Within MACE-MPA-0 (machine-learned potential), CoFe4Mn3 (P2/m, monoclinic) is found to have a cell volume per atom of 11.4 Å^3/atom. Within SCAN+rVV10, CFe7InN (F-43m, cubic) is found to have a computed energy band gap of 0.00 eV. Within PET-OMAD-S (machine-learned potential), Al5As4P (I-4, tetragonal) is found to have a cell volume per atom of 22.4 Å^3/atom. Bi2O2Se (I4/mmm, tetragonal) (applied [001]–[100] shear of +0.75%) was studied in DFT (r2SCAN), where its total energy per atom referenced to zero strain equals 0.028 meV per atom and its σ_shear equals 0.060 GPa. Ca2FeGe3Ir4 (P-4m2, tetragonal) was studied in PBEsol+SOC, where its computed energy band gap equals 0.00 eV. Mn2SeTe (P3m1) was studied in WC (remark: not the ground state), where its N(E) within ~0.2 eV of EF equals 0.463 states/eV per atom, its average Fermi velocity equals 1.044 10⁵ m/s, its spin polarization near EF equals -80.68 % and its highest spin moment of any atom equals 4.374 μB. Sc6TaZr (Pmm2, orthorhombic) was studied in DFT (r2SCAN), where its computed energy band gap equals 0.00 eV. Cu2GaSc2 (P4/mbm, tetragonal) (uniaxial [110] strain of +2.4%) was studied in DFT (r2SCAN), where its ⟨ε⊥⟩ equals -0.770 %. CCr2Sn (R3m, rhombohedral) was studied in DFT (PBEsol), where its cell volume per atom equals 12.5 Å^3/atom. Within DFT (LDA), Al3InNSb3 (R3m, rhombohedral) is found to have a cell volume per atom of 25.1 Å^3/atom. Ni6SiGe (P4/mmm) (+2% uniaxial strain along [100]) was studied in OFR2, where its cell volume per atom equals 10.7 Å^3/atom. Sc2Hf2O7 (Fd-3m) was studied in DFT (PBEsol), where its cell volume per atom equals 11.8 Å^3/atom. GeHf3O8 (I-42m, tetragonal) (in the Hf3SiO8 lattice) was studied in HISS+SOC, where its computed minimum direct band gap equals 7.613 eV, its Hill-averaged shear modulus GH equals 70.71 GPa, its VRH-averaged elastic modulus E equals 194.9 GPa, its C11 equals 455.7 GPa, its C12 equals 254.6 GPa and its C13 equals 146.6 GPa. Within PET-OMat-S (machine-learned potential), Bi2Mg4N (I4/mmm, tetragonal) is found to have an incompressibility of 58 GPa. Within DFT (LDA), GaPtU (P-62m, hexagonal) is found to have a N(E) within ~0.2 eV of EF of 1.830 states/eV per atom, a spin polarization near EF of 69.48 % and a highest spin moment of any atom of 1.796 μB. Within WC, Ge3SnTe4 (R-3m, rhombohedral) (remark: doubtful: it includes the strain energy of another functional's geometry) is found to have an E_f of -0.15 eV per atom.